Calculations on the Pt<sub>In</sub> defect in wolframite indium orthotantalate [P2/c] (doped with 25% platinum) with r²SCAN yield a total spin moment per cell of 1 Bohr magnetons and a maximum local spin moment of 0.575 Bohr magnetons.
Calculations on the Mo<sub>Ta</sub> defect in wolframite-type scandium orthotantalate (substitution level 1/4) with LDA yield a total spin moment per cell of 1 Bohr magnetons and a maximum local spin moment of 0.716 Bohr magnetons.